{"formula": "Na8Se3S", "sg": "Pm-3m", "xc": "PET-OMat-S (machine-learned potential)", "average volume per atom [Å3/atom]": 25.9}
{"formula": "SnSi4O9", "sg": "C2", "xc": "r²SCAN", "static k value": 14.5}
{"formula": "Ni4YSi", "sg": "Cmmm", "xc": "MACE-MPA-0 (machine-learned potential)", "average volume per atom [Å3/atom]": 13.7}
{"formula": "In6P5As", "sg": "Pmm2", "xc": "HSE06", "calculated bandgap energy [eV]": 1.16}
{"formula": "ordered MgHfAs0.5P1.5", "sg": "Pm", "case": "P = 3 GPa", "xc": "r²SCAN", "average volume per atom [Å3/atom]": 18.6}
{"formula": "Li2BaCaSb2", "sg": "P-3m1", "xc": "WC", "calculated minimum direct band gap [eV]": 0.681}
{"formula": "GaW2C", "sg": "R3m", "case": "in the V2GaC lattice", "xc": "PBEsol", "electronic density of states near the Fermi level (within about 0.2 eV) [states/eV per atom]": 0.504, "average vF [10⁵ m/s]": 4.504}
{"formula": "MgNaSb", "sg": "F-43m", "xc": "rSCAN", "hole conductivity effective mass (directional harmonic mean) [m_e]": 0.280}
{"formula": "W3B2", "sg": "P4/mbm", "xc": "HISS", "average volume per atom [Å3/atom]": 11.3}
{"formula": "ordered CoGeS0.5Te1.5", "sg": "R3m", "case": "in the Sn2Ge2STe3 lattice", "xc": "PBEsol", "net magnetization [Bohr magnetons per atom]": 0.09}
{"formula": "ordered MgScMo0.5W0.5O4", "sg": "C2/m", "case": "P = 10 GPa", "xc": "PBEsol", "remark": "not the ground state", "lowest optical-branch frequency at the BZ center (negative for an imaginary mode) [1/cm]": -377.6}
{"formula": "cassiterite (SnO2)", "case": "+4.5% shear deformation between [001] and [110]", "xc": "r²SCAN", "strain energy [meV per atom]": 7.692, "shear stress τ [GPa]": 4.505}